Sr2Ca3Mg4In (R-3m) by PBE -> mean atomic volume 32.6 Å^3/atom
LiMnP (Pnma) by r²SCAN -> mean atomic volume 16.2 Å^3/atom
NaHI2 (R-3m) by PBE -> incompressibility 10 GPa
NiAl2GeO6 (R3) by r2SCAN+U -> calculated density 5.19 g/cm^3, energy relative to competing phases 41 meV atom⁻¹
Fe2OI2 (I4/mmm) by r²SCAN -> net magnetic moment μ 0.00 Bohr magnetons per atom
TaSi2 (Cmcm) by r2SCAN+rVV10 -> calculated density 8.86 g/cm^3, cohesive energy per atom 6.26 eV per atom, DOS at EF 0.367 per eV per atom; vs measured: TaSi2 (C40, P6222): density 9140 kg/m³
costibite CoSbS (Pmn2_1) by HSE06 -> theoretical minimum direct band gap 1.11 eV; vs measured: CoSbS (Pbca): band gap 0.69 eV (thermal gap from high-temperature resistivity, Arrhenius fit of resistivity)
SrMnFe4O8 (P-31m) by r2SCAN+U -> max. atomic moment 4.21 μB